DFT results

We ran r2SCAN on the (001) CaCo4In6 surface in I-42m, No. 121 (4.8 Å film) and found that its average nearest-neighbor distance ⟨dNN⟩ is 2.620 Å, its film thickness (nucleus to nucleus) is 3.857 Å and its separation of the closest pair of atoms is 2.308 Å.
We ran PBEsol on the (101) surface of MnCo5 in P4/mmm (4.7 Å film) and found that its average nearest-neighbor distance ⟨dNN⟩ is 2.320 Å, its film thickness (nucleus to nucleus) is 4.262 Å and its separation of the closest pair of atoms is 2.214 Å.
When the (010) surface of Cu2CdGeS3Te in Cm (4.0 Å film) is calculated with HSE06, the average nearest-neighbor distance ⟨dNN⟩ is 2.328 Å, the film thickness (nucleus to nucleus) is 3.518 Å and the separation of the closest pair of atoms is 2.216 Å.
When the (110) BaZn2 surface in Imma, No. 74 (10.5 Å film) is calculated with PBEsol, the average nearest-neighbor distance ⟨dNN⟩ is 2.797 Å, the film thickness (nucleus to nucleus) is 9.112 Å and the separation of the closest pair of atoms is 2.548 Å.
When the (100) CdS4SeZn4 surface in I-4m2, No. 119 (5.8 Å film) is calculated with HSE06, the average nearest-neighbor distance ⟨dNN⟩ is 2.337 Å, the film thickness (nucleus to nucleus) is 4.307 Å and the separation of the closest pair of atoms is 2.281 Å.
We ran r2SCAN+D3(BJ) on a 2D sheet of MoReS4 in Pmmn, No. 59 (1 layer) and found that its average nearest-neighbor distance ⟨dNN⟩ is 2.384 Å, its thickness excluding van der Waals radii is 3.233 Å, its cell parameter a is 3.139 Å and its unit-cell parameter b is 5.542 Å.
When the (010) surface of W4B3 in C2/m (7.7 Å film) is calculated with r2SCAN, the average nearest-neighbor distance ⟨dNN⟩ is 2.046 Å, the film thickness (nucleus to nucleus) is 6.517 Å and the separation of the closest pair of atoms is 1.796 Å.
When the (001) LaSe2 surface in P21/c, No. 14 (4.2 Å film) is calculated with r2SCAN, the average nearest-neighbor distance ⟨dNN⟩ is 2.727 Å, the film thickness (nucleus to nucleus) is 3.268 Å and the separation of the closest pair of atoms is 2.408 Å.
We ran r2SCAN on the (11-20) AuGeHf4N2 surface in P-6m2, No. 187 (4.8 Å film) and found that its average nearest-neighbor distance ⟨dNN⟩ is 2.284 Å, its film thickness (nucleus to nucleus) is 3.773 Å and its separation of the closest pair of atoms is 2.061 Å.
We ran r2SCAN on the (11-20) BPt2Yb surface in P6222, No. 180 (6.2 Å film) and found that its average nearest-neighbor distance ⟨dNN⟩ is 2.224 Å, its film thickness (nucleus to nucleus) is 5.418 Å and its separation of the closest pair of atoms is 1.936 Å.
We ran r2SCAN on the (100) surface of Ti4Nb4Zn in I4/mmm (9.4 Å film) and found that its average nearest-neighbor distance ⟨dNN⟩ is 2.738 Å, its film thickness (nucleus to nucleus) is 7.665 Å and its separation of the closest pair of atoms is 2.704 Å.
When the (111) surface of Ti3In in Pm-3m (7.1 Å film) is calculated with r2SCAN, the average nearest-neighbor distance ⟨dNN⟩ is 2.871 Å, the film thickness (nucleus to nucleus) is 5.146 Å and the separation of the closest pair of atoms is 2.852 Å.
When the (100) surface of Hg3SSe2 in Cmc21 (6.4 Å film) is calculated with r2SCAN, the average nearest-neighbor distance ⟨dNN⟩ is 2.590 Å, the film thickness (nucleus to nucleus) is 4.596 Å and the separation of the closest pair of atoms is 2.580 Å.
We ran r2SCAN on the (100) surface of PdTi2Ge2 in P4/mbm (9.6 Å film) and found that its average nearest-neighbor distance ⟨dNN⟩ is 2.543 Å, its film thickness (nucleus to nucleus) is 8.543 Å and its separation of the closest pair of atoms is 2.446 Å.
When the (100) ThCr2Si2-type Co2Si2Sr surface (7.8 Å film) is calculated with r2SCAN, the average nearest-neighbor distance ⟨dNN⟩ is 2.338 Å, the film thickness (nucleus to nucleus) is 6.087 Å and the separation of the closest pair of atoms is 2.113 Å.
When the (0001) In3ScTi3 surface in P63/m, No. 176 (9.4 Å film) is calculated with r2SCAN, the average nearest-neighbor distance ⟨dNN⟩ is 2.846 Å, the film thickness (nucleus to nucleus) is 7.413 Å and the separation of the closest pair of atoms is 2.756 Å.
When the (110) IrMnMoSi surface in F-43m, No. 216 (8.4 Å film) is calculated with r2SCAN (remark: doubtful), the average nearest-neighbor distance ⟨dNN⟩ is 2.550 Å, the film thickness (nucleus to nucleus) is 6.642 Å and the separation of the closest pair of atoms is 2.513 Å.
When the (101) AgScTe2 surface in P-421m, No. 113 (15.1 Å film) is calculated with HSE06, the average nearest-neighbor distance ⟨dNN⟩ is 2.798 Å, the film thickness (nucleus to nucleus) is 13.99 Å and the separation of the closest pair of atoms is 2.720 Å.
We ran HSE06 on the (100) B2NP surface in Pmn21, No. 31 (7.2 Å film) and found that its average nearest-neighbor distance ⟨dNN⟩ is 1.610 Å, its film thickness (nucleus to nucleus) is 6.439 Å and its separation of the closest pair of atoms is 1.432 Å.
When the (110) Ag5Au surface in P4/mmm, No. 123 (8.2 Å film) is calculated with r2SCAN, the average nearest-neighbor distance ⟨dNN⟩ is 2.859 Å, the film thickness (nucleus to nucleus) is 6.106 Å and the separation of the closest pair of atoms is 2.845 Å.
When the (100) MoNi2Pt surface in I-4m2, No. 119 (5.4 Å film) is calculated with r2SCAN, the average nearest-neighbor distance ⟨dNN⟩ is 2.521 Å, the film thickness (nucleus to nucleus) is 3.570 Å and the separation of the closest pair of atoms is 2.501 Å.
When the (110) Al4V5 surface in I4/mmm, No. 139 (18.4 Å film) is calculated with r2SCAN, the average nearest-neighbor distance ⟨dNN⟩ is 2.578 Å, the film thickness (nucleus to nucleus) is 16.25 Å and the separation of the closest pair of atoms is 2.526 Å.
When the (100) surface of Sc5SeS5 in C2/m (16.4 Å film) is calculated with r2SCAN, the average nearest-neighbor distance ⟨dNN⟩ is 2.531 Å, the film thickness (nucleus to nucleus) is 15.09 Å and the separation of the closest pair of atoms is 2.418 Å.
We ran r2SCAN on the (110) AlRh2Ta surface in P4/mmm, No. 123 (4.1 Å film) and found that its average nearest-neighbor distance ⟨dNN⟩ is 2.616 Å, its film thickness (nucleus to nucleus) is 2.165 Å and its separation of the closest pair of atoms is 2.612 Å.